First-principles data

formula & space group & system & theory & remark & result \\
\hline
Ta & Im-3m & step along [001] on the (110) surface, vicinal (210), 7.0 Å terraces, step height 1 ML, no reconstruction, Ta site with CN = 11 for r_cut = 3.41 Å & DFT (PBEsol) & - & z − z_bulk (z along the outward normal of the vicinal surface) 0.00 angstrom; average relative bond-length change Δd/d_bulk -0.3 %; εd − EF (occupied states only) -1.58 eV \\
the gas-phase reaction MoF6 → MoF5 + F & - & - & a collision-limit estimate on ωB97M(2)//PBE0-D3(BJ) with Lindemann falloff & not checked against measurements & common logarithm of an upper bound to k in s⁻¹ at 300 °C, N2 bath gas at 100 Pa -14.5 \\
GaN (wurtzite), B content 16.7% of cation sites & - & (0001) film, +3% biaxial strain, one Ga40B8N48 SQS & DFT-LDA & not checked against measurements & clamped static relative permittivity perpendicular to the c axis 11.21; static dielectric constant along c at fixed strain 11.25 \\
Σ25 (534)[11-2] symmetric tilt grain boundary in CsCl-type RuAl & - & - & RPBE & not checked against measurements & σGB (grain boundary energy) 1.233 J/m² \\